r2SCAN+rVV10 gives CdHgZn in No. 40 a degree of current spin polarization (negative when minority-spin dominated) of 0.00 %, an rms Fermi velocity of 13.83 10⁵ m/s, a smallest unscreened plasma frequency for any polarisation direction of 7.07 eV, a ρλ product of 13.5 10⁻¹⁶ Ω m², a resistivity–mean free path product along the most favorable axis of 12.9 10⁻¹⁶ Ω m² and a worst-axis ρλ product of 14.6 10⁻¹⁶ Ω m². DFT (r2SCAN) gives Ba$_{3}$Nb$_{2}$O$_{7}$ in No. 139 a degree of current spin polarization (negative when minority-spin dominated) of 0.00 %, a smallest unscreened plasma frequency for any polarisation direction of 0.94 eV, a ħω_p (largest principal component) of 3.99 eV, a ρλ product of 24.4 10⁻¹⁶ Ω m², a resistivity–mean free path product along the most favorable axis of 16.8 10⁻¹⁶ Ω m² and a worst-axis ρλ product of 258.7 10⁻¹⁶ Ω m². DFT (r2SCAN) gives GeNi$_{2}$Sr in No. 166 a degree of current spin polarization (negative when minority-spin dominated) of 0.00 %, a smallest unscreened plasma frequency for any polarisation direction of 1.71 eV, a ħω_p (largest principal component) of 6.53 eV, a ρλ product of 11.0 10⁻¹⁶ Ω m², a resistivity–mean free path product along the most favorable axis of 7.6 10⁻¹⁶ Ω m² and a worst-axis ρλ product of 87.4 10⁻¹⁶ Ω m². DFT (r2SCAN) predicts that alpha-molybdenum diboride in No. 191 has a degree of current spin polarization (negative when minority-spin dominated) of 0.00 %, a smallest unscreened plasma frequency for any polarisation direction of 8.13 eV, a ħω_p (largest principal component) of 9.08 eV, a ρλ product of 5.1 10⁻¹⁶ Ω m², a resistivity–mean free path product along the most favorable axis of 4.5 10⁻¹⁶ Ω m² and a worst-axis ρλ product of 5.5 10⁻¹⁶ Ω m².